{"compound": "SiO2", "space_group": "C2/c", "system": "under biaxial strain of -1.6% in the (010) plane", "method": "DFT-PBE", "E(ε) − E(0) [meV atom⁻¹]": 2.525, "avg. in-plane stress (+ = tension) [GPa]": -1.392}
{"compound": "Ga4AsBi3", "space_group": "Amm2", "method": "SevenNet-l3i5 (machine-learned potential)", "lowest optical-branch frequency at the BZ center (negative for an imaginary mode) [cm^-1]": 28.80}
{"compound": "HfSiO4", "space_group": "I-4m2", "method": "DFT-PBEsol", "theoretical minimum direct band gap [eV]": 4.070}
{"compound": "FeCl2", "space_group": "C2/m", "system": "under biaxial strain of -1.5% in the (001) plane", "method": "DFT-PBEsol", "remark": "not the ground state", "largest on-site spin moment [μ_B]": 3.343, "lab value": "unstrained FeCl2 (CdCl2 type, R-3m): ordered moment = 4.5 μB (for Fe, extrapolated to 0 K)"}
{"compound": "VWO5", "space_group": "Amm2", "method": "LAK", "DOS near E_F (about ±0.2 eV) [states/eV per atom]": 0.177, "spin polarisation near the Fermi level [%]": 83.96, "largest on-site spin moment [μ_B]": 0.946}
{"compound": "Pd3Co", "space_group": "C2/c", "method": "DFT (LDA)", "cell volume per atom [A^3/atom]": 13.3}
{"compound": "SnSi3CGe3", "space_group": "Cm", "system": "under biaxial strain of +3% in the (001) plane", "method": "B3PW91", "theoretical minimum direct band gap [eV]": 0.954}
{"compound": "Bi2MgSnO6", "space_group": "P4/mmm", "method": "PBEsol+D3(BJ)", "remark": "doubtful: the gap is so narrow that the bands may be inverted", "electron effective mass [m_e]": 0.17}
{"compound": "cubic BaTiO3", "space_group": "Pm-3m", "method": "DFT-PBE", "E_form [eV per atom]": -3.06, "lab value": "BaTiO3 (P4mm): formation enthalpy = -1659.8 kJ/mol (298 K)"}
{"compound": "Hg2ZnSTe2", "space_group": "P3m1", "method": "DFT-PBE", "incompressibility [GPa]": 39}
{"compound": "ordered Hf0.25Zr0.75N", "space_group": "C2/m", "system": "uniaxial strain ε = +1.2% along [100]", "method": "DFT-PBEsol", "distance from hafnium to the furthest atom in its first coordination sphere [Å]": 2.277, "mean ε_trans [%]": -0.349}
{"compound": "PbZnSSe", "space_group": "Pmm2", "method": "HSEsol", "theoretical bandgap energy [eV]": 0.61}